First-principles data

Task: estimate the r2SCAN+rVV10 result for polar orthorhombic (Pca21) HfO2 with Er on 6.25% of the cation sites and compensating vacancies on 1.56% of the O sites (biaxially strained (+2%) (001) film, single Hf30Er2O63 SQS, coherent polarization reversal, O-crossing path through Pbcm (cation planes traversed)) (remark: 4f levels left out).
Answer: V‡ per cation site 33.30 Å³ and calculated E_gap (at the transition state) 3.52 eV

Q: What does DD-PBE0 on HSE06 geometries give for the complex formed by substitutional germanium and substitutional oxygen (Ge_{C}–O_{C}) in diamond (carbon) (charge -1, spin 1/2, about C1 symmetry, nucleus: O with 1 C at 1.31 Å and 1 Ge at 1.71 Å, part of the defect, 1.88 Å from the atom with the most spin)?
A: The a_iso(¹⁷O) is -206 MHz, the axial component of the ¹⁷O hyperfine tensor, (A∥ − A_iso)/2 is -12.4 MHz and the net spin within the atom's Voronoi cell is 0.098 electrons.

Task: estimate the TASK result for an H interstitial near where pseudomorphic Al0.5Ga0.5N meets the (0001) face of GaN (2.4 Å into the Al0.5Ga0.5N from interface 1, the Ga face, (0001), of GaN against Al0.5Ga0.5N, bonded to 1 N at charge +1, bonded to 1 Al + 2 Ga at charge -1) (remark: one site in one model; shallow levels aren't counted).
Answer: energetically favoured charge state with E_F at the top of the GaN valence band 1 e and q(E_F = E_CBM), GaN -1 e

Q: What does DFT-r2SCAN give for a carbon substitutional on oxygen (C_{O}) in monoclinic zirconium oxide (No. 14) (at the O site with 3 Zr neighbors (average distance 2.09 Å), spin moment 1 μB in the +5 charge state and 0 μB in the +4 charge state, with the +5 charge state in a metastable structure) (remark: it has rearranged away from the named sites; one charge is never the lowest (negative U); such energies were too low in their lab check)?
A: The vertical transition energy for radiative electron capture, initial charge state +5 is 1.86 eV.

Q: What does DFT-r2SCAN give for Y on La's site next to interstitial H in hexagonal La2O3 (P-3m1) (charge -1, Cs symmetry, atom: the defect's H, with 6 O and 6 La as neighbours)?
A: The largest principal self-force constant with all other atoms frozen is 3.60 eV/Å², the intermediate principal value of the onsite force-constant tensor Φ_ii (all other atoms clamped) is 3.30 eV/Å², the on-site force constant along the softest direction (all other atoms fixed) is 1.83 eV/Å² and the harmonic zero-point energy difference (H minus D) is 47 meV.

Task: estimate the rev-vdW-DF2 result for adsorbed H2 on Rh(211) with preadsorbed Cl at 5.6 atoms/nm² (A = 1.07 nm²) (remark: this method missed its lab check on clean surfaces; it may split as it lands).
Answer: change in adsorption energy relative to the clean surface (positive = weaker binding) 0.31 eV

Task: estimate the r2SCAN ΔSCF on r2SCAN+rVV10 geometries result for a Hf atom (in C6H18HfN3; bonded to 3 N, and to 2 O of the surface) of the adsorbed product of the step O-H* + Hf(NMe2)4 → O-Hf(NMe2)3* + HNMe2 on hydroxylated (0001) slab of wurtzite ZnO (bridging OH: 5.6 nm⁻²) (surface coverage 0.92 nm⁻²) (remark: not checked against measurements; the slab has an unscreened polarization field; the product may have lower forms; less sure for a transition metal in a compound).
Answer: Hf 4f7/2 initial-state shift vs. Hf bonded to 4 N in gas-phase Hf(NMe2)4 -0.95 eV

Q: What does DFT-r2SCAN give for the complex formed by a nitrogen substitutional on sulfur and a hydrogen interstitial defect (N_{S}–H_{i}) in tungstenite (tungsten(IV) sulfide) (No. 194) (2H polytype, at the measured lattice, charge 0, C3v symmetry, atom: the defect's N, with 1 H and 3 W as neighbours)?
A: The largest principal self-force constant with all other atoms frozen is 60.4 eV/Å², the intermediate principal value of the onsite force-constant tensor Φ_ii (all other atoms clamped) is 18.0 eV/Å² and the on-site force constant along the softest direction (all other atoms fixed) is 17.8 eV/Å².

Task: estimate the DFT-HSE06 result for N on P's site next to S on P's site in zinc-blende GaP (F-43m) (charge 0, spin 1/2, about Cs symmetry, nucleus: Ga with 3 P at 2.34 to 2.35 Å and 1 S at 2.40 Å, 4.31 Å from the atom with the most spin) (remark: this charge is never the stable one; the isotropic part lacks core polarization).
Answer: isotropic hyperfine parameter a(⁶⁹Ga) 196 MHz and b(⁶⁹Ga) (axial hf term, A∥ = a + 2b) 7.86 MHz

Task: estimate the PBEsol on HSE06 geometries result for Sr on Hf's site next to interstitial H in monoclinic HfO2 (P21/c) (charge 0, spin 1/2, about C1 symmetry, nucleus: Hf with 7 O at 2.04 to 2.23 Å, 3.06 Å from the atom with the most spin) (remark: this charge is never the stable one).
Answer: net spin within the atom's Voronoi cell -0.003 electrons

Q: What does DFT-r2SCAN give for a Zn atom (bonded to 3 O; to 4 O without the defect; 2.28 Å from the defect) at an O vacancy holding one H (charge +1; as H on metal; the missing O was bonded to 1 In and 3 Zn; nearest metals In at 2.0 Å, Zn at 2.1 Å, Zn at 2.3 Å, Zn at 3.1 Å and Zn at 3.2 Å) in amorphous In-Zn-O with In:Zn = 1:5 (remark: such values missed their lab check; a learned potential made the glass)?
A: The nuclear quadrupole coupling constant C_Q of ⁶⁷Zn is 43.1 MHz and the EFG tensor asymmetry is 0.16.

Q: What does r2SCAN+rVV10 give for a single W adatom on Ru(0001) with 0.25 ML Zn substituted into the top layer (remark: this method missed its lab check on metal adatoms; the slab's magnetism may be an artefact; the added element's arrangement is assumed)?
A: The ΔE_ads from the free atom (negative = exothermic) is -6.849 eV.

Task: estimate the r2SCAN-D4//ωB97X-D3(BJ) result for gaseous CoCp(C4H6) (name: (butadiene)(cyclopentadienyl)cobalt) (remark: not checked against measurements; a ground state's spin is unsure).
Answer: vertical electron detachment energy of the rearranged anion 1.07 eV

Task: estimate the DFT-r2SCAN result for a single interstitial Pt atom in a-Cu50Zr50 (largest-void insertion with ionic relaxation, mean of the per-site values) (remark: not checked against measurements; a learned potential made the glass; other atoms move most in some hops).
Answer: transition-state solution energy for the easiest hop, relative to bulk platinum -0.95 eV

Q: What does DD-PBE0 on HSE06 geometries give for the complex formed by a fluorine substitutional on oxygen and a nitrogen-on-oxygen antisite (F_{O}–N_{O}) in sinoite (disilicon dinitride oxide) (charge +1, spin 1/2, about Cs symmetry, nucleus: F with 2 Si at 1.78 to 1.79 Å, part of the defect, 3.04 Å from the atom with the most spin)?
A: The isotropic part of the fluorine-19 hyperfine coupling is -8.52 MHz, the ¹⁹F axial hyperfine parameter (A∥ − a_iso)/2 is 1.71 MHz and the net spin within the atom's Voronoi cell is -0.001 electrons.

Q: What does r2SCAN+rVV10//rev-vdW-DF2 give for the reaction Ni(Me-amd)2* → Ni(Me-amd)* + Me-amd* on Al/Ni-terminated NiAl(110) precovered with 4.9 CN per nm² (1.64 nm² cell, Me-amd: N,N'-dimethylacetamidinate) (remark: this method puts whole depositions too far uphill)?
A: The reaction energy with each species adsorbed separately is -1.25 eV.

Task: estimate the optB88-vdW//rev-vdW-DF2 result for the reaction Cu(acac)* → Cu(CH3C(O)CHC(CH2)O)* + H* on Al/Cu-terminated η2-CuAl(001) (axes b < c < a) (acac: acetylacetonate) (remark: this method puts whole depositions too far uphill).
Answer: reaction energy with each species adsorbed separately -0.27 eV

Q: What does HSE06-D3(BJ) on r2SCAN+rVV10 geometries give for one F atom on unsupported pristine single-layer graphene (remark: barely checked against measurements)?
A: The binding energy at the most stable site (relative to the free atom, positive if bound) is 1.24 eV and the deepest-site energy referenced to half the gas-phase F2 energy, negative if favorable is -0.48 eV.

Task: estimate the DFT-r2SCAN result for the complex formed by an aluminum substitutional on silicon and a chlorine substitutional on carbon (Al_{Si}–Cl_{C}) in 4H-carborundum (No. 186) (4H, q = +2, Si site with 4 C at 1.88–1.89 Å and C site with 4 Si at 1.89 Å) (remark: such values missed their lab check).
Answer: Si 2p binding energy shift relative to defect-free bulk in the initial-state approximation (single atom 4.4 Å from the defect centre) 1.11 eV

Task: estimate the DFT-PBEsol result for a random distribution of Mg on the Cu sublattice of copper (No. 225) (N_defects/N_sites = 25.0/100) (remark: the lattice partly rebuilt itself on relaxing; a cell changed shape, which a film might not allow).
Answer: smallest nearest-neighbour separation between magnesium atoms 2.64 Å, minimum Mg–Cu nearest-neighbor distance 2.46 Å and smallest nearest-neighbour separation between copper atoms 2.31 Å

Q: What does optB88-vdW//rev-vdW-DF2 give for the reaction Mo(CH2CHCH2)Cp(CO)2* → Mo(CH2CHCH2)Cp(CO)* + CO* on Mo(110) precovered with 4.6 O per nm² (A = 1.75 nm²) (remark: the same calculation in rev-vdW-DF2 missed its lab check on clean surfaces' barriers; any barrier to entering the layer is left out)?
A: The transition-state energy referenced to the vapour-phase reactant is -4.07 eV.

Q: What does DFT-r2SCAN give for cleavage along the (110) plane of zinc telluride (No. 216) (interlayer spacing 2.16 Å at the cut, mixed Zn/Te termination on both faces) (remark: on a k-mesh that may miss the band edges)?
A: The calculated E_g (rigid opening δ = 0.15 Å) is 1.73 eV, the calculated E_g (rigid opening δ = 0.3 Å) is 1.68 eV, the calculated E_g (rigid opening δ = 0.45 Å) is 1.64 eV, the calculated E_g (rigid opening δ = 0.6 Å) is 1.59 eV, the calculated E_g (rigid opening δ = 0.8 Å) is 1.54 eV and the calculated E_g (rigid opening δ = 1.05 Å) is 1.48 eV.

Task: estimate the HSE06 ΔSCF on r2SCAN geometries result for a Ga atom (neighbours O at 1.91, 1.92, 1.94 and 2.02 Å; H at 1.60 Å; nearest metal Ga at 2.93 Å; 1.6 Å from the defect) at an O vacancy holding one H (charge -1; as H on metal; the missing O was bonded to 1 In and 2 Ga; nearest metals Ga at 1.7 Å, Ga at 2.1 Å, Ga at 2.5 Å, In at 3.2 Å and In at 3.4 Å) in amorphous indium gallium zinc oxide with an atomic ratio of In:Ga:Zn = 1:2:1 (remark: not checked against measurements; a learned potential made the glass; metals trap two of the electrons, and in HSE06 such forms are almost never as stable as charge +1; includes a lasting rearrangement of the glass; without the cell's charged background, about 0.2 eV higher per unit of positive charge).
Answer: ΔBE(Ga 2p) relative to the Ga mean in the defect-free film -0.42 eV

Task: estimate the PBE0-D3(BJ)/SMD//B3LYP-D4 result for the aqueous cleavage of the Si-Ge bond of SiH2-Ge on an edge of a ten-atom cage cut from silicon and capped with H, as on a (100) face, with Si elsewhere (a cluster model of SiGe) by F⁻ (1 M etchant, 3 more waters treated explicitly, associative channel) (remark: this method missed its lab check; the change with temperature is unreliable; ωB97M-V's barriers for Ge and SiGe are far above those from measured etch rates).
Answer: base-10 logarithm of the per-bond Eyring rate in s⁻¹ at 80 °C and an etchant concentration of 1 mol L⁻¹ -2.7

Task: estimate the HSEsol result for the complex formed by a gallium substitutional on tin and a tantalum substitutional on tin (Ga_{Sn}–Ta_{Sn}) in rutile tin(IV) oxide (lowest-energy configuration for each charge state) (remark: not checked against measurements).
Answer: charge-state +1 relaxation volume, Fermi level pinned to the valence band edge -5.3 Å³ and relaxation volume ΔV_rel of the +1 charge state, Fermi energy at the conduction band edge 3.2 Å³

Task: estimate the HSE06 on r2SCAN geometries result for an O atom (bonded to 3 In and 1 Ga; 3.20 Å from the defect) at an O vacancy with one H 2.8 Å away (charge -1; as H on metal; the missing O was bonded to 2 In, 1 Ga and 1 Zn; the metals nearest to the vacant site are In at 1.5 Å, In at 2.1 Å, Zn at 2.2 Å, Ga at 2.2 Å and Ga at 3.4 Å) in amorphous indium gallium zinc oxide with an atomic ratio of In:Ga:Zn = 3:1:2 (remark: such values missed their lab check; a learned potential made the glass; metals trap two of the electrons, and in HSE06 such forms are almost never as stable as charge +1).
Answer: ¹⁷O quadrupole coupling C_Q (eQV_zz/h) -2.90 MHz

Task: estimate the r2SCAN+rVV10 result for the etch step (*Si)GeCl3 + *Si-Cl → *Si-*Si + GeCl4(g), where the two that stay were already bonded before the step (GeCl4 leaving, with a neighbour's Cl; once the site has reacted with 2 Cl2) on Si0.5Ge0.5(100)-(2×1), with one Cl on each dimer atom (at a site where one Ge atom starts bonded to Cl at 2.17, Cl at 2.17, Cl at 2.17, Si at 2.52 Å, 1.22 nm² cell) (remark: not checked against measurements; includes the strain of a crowded layer; one random arrangement of the alloy; the atom is taken from another neighbour than the equation's).
Answer: ΔE of reaction to fully separated products, at the best site located 0.22 eV

Task: estimate the harmonic transition-state theory on rev-vdW-DF2 result for the reaction ZrCpCl* → Zr(Cp)* + Cl* on Al-terminated D023-ZrAl3(110) (remark: this method missed its lab check on barriers).
Answer: log10(k_f/s⁻¹) at 200 °C 7.4, log10(k_f/s⁻¹) at 300 °C 8.4, log10(k_f/s⁻¹) at 400 °C 9.1 and log10 of the reverse reaction rate per site in s⁻¹ at unit coverages and 300 °C 7.4

Task: estimate the r2SCAN molecular dynamics result for one impact of a neutral 25 eV Ne atom on MoS2 monolayer (impinging along the normal 0.1 Å from the topmost Mo atom, passing 1.77 Å and 1.80 Å from top-layer S atoms, 0 K substrate, depth positive below the host's top atom, negative above) (remark: one trajectory, not a mean).
Answer: projectile depth at 32.2 fs -0.19 Å, projectile depth at 40.3 fs -0.85 Å, projectile depth at 47.9 fs -1.50 Å and projectile depth at 55.2 fs -2.15 Å

Q: What does r2SCAN+rVV10 with HSE06 band edges give for a gold interstitial defect (Au_{i}) in Mg1 Se2 Zn1 (No. 115) (ordered phase of the alloy) (remark: a lower state may be missing; spin-orbit coupling matters here, and is left out; less sure for a partly filled d or f shell; the host's gap may be too narrow)?
A: The (+1/-1) charge transition level above the VBM is 2.35 eV and the (+1/-1) charge transition level below the CBM is 0.59 eV.

Task: estimate the DFT-r2SCAN result for a Ga atom (bonded to 4 O; 3.64 Å from the defect) at an O vacancy (charge 0; the missing O was bonded to 1 In and 2 Ga; nearest metals Ga at 1.2 Å, In at 2.2 Å, Ga at 2.6 Å, Ga at 2.8 Å and Ga at 3.5 Å) in amorphous In-Ga-O with In:Ga = 1:2 (remark: not checked against measurements; a learned potential made the glass; with the core hole its sign may differ).
Answer: Ga 1s binding energy shift without final-state effects, relative to the Ga average in the defect-free film 0.17 eV and change in the atom's initial-state Ga 1s binding energy on introducing the defect 0.00 eV

Task: estimate the DFT-r2SCAN result for Ca on Al's site next to Si on Al's site in wurtzite AlN (P63mc) (in its lowest form at each charge) (remark: not checked against measurements).
Answer: lowest eigenvalue of the elastic dipole tensor in charge state 0 (positive for lattice expansion) 8.0 eV, second-largest principal component of the elastic dipole tensor for charge state 0 (positive if the defect expands the lattice) 11.7 eV and elastic dipole tensor, max. principal value (q = 0, > 0 for expansion) 15.0 eV